{"compound": "C7H5NS5", "space_group": "P-1, #2", "system": "-1.5% uniaxial deformation along [100], cell otherwise fixed", "method": "r²SCAN+D3(BJ)", "mean nearest-neighbor separation [Å]": 1.340, "shortest S–X distance (X in the first shell) [Å]": 1.351, "distance from sulfur to the furthest atom in its first coordination sphere [Å]": 1.698}
{"compound": "Zr2Pt2GaAl", "space_group": "P-6m2, #187", "system": "[1-100], [0001] shear strain component = +4.5%", "method": "r2SCAN meta-GGA", "N(E) within ~0.2 eV of E_F [states/eV per atom]": 0.576, "E_strained − E_unstrained [meV/atom]": 5.607, "shear stress [GPa]": 2.239}
{"compound": "C28H10F8Se4", "space_group": "P21/c, #14", "method": "HSE06+D3", "electron effective mass m* [m_e]": 4.05}
{"compound": "Sc4Pt3Zn", "space_group": "P4/mmm, #123", "system": "+1.6% (001) biaxial strain, out-of-plane dimension fixed", "method": "r2SCAN meta-GGA", "computed band gap [eV]": 0.00}